* interstitial carbon near the interfaces of SiO₂ on the polar basal faces of 4H-SiC, 2.1 Å into the amorphous SiO2 from interface 1, the Si face, (0001), of 4H-SiC against SiO2, bonded to 1 O at charge +2, bonded to 1 H + 1 O + 1 Si at charge -1: HSE06 (remark: one site in one model; one charge is only metastable; the defect moves or rebonds away from this site; this method missed its lab check) 0/-1 trap level above the valence band edge of 4H-SiC 3.72 eV, thermodynamic charge-transition level ε(0/-1) below the conduction-band minimum of 4H-SiC -0.59 eV, (0/-1) charge transition level above the VBM of amorphous SiO₂ 5.99 eV, (0/-1) charge transition level below the CBM of amorphous SiO₂ 1.48 eV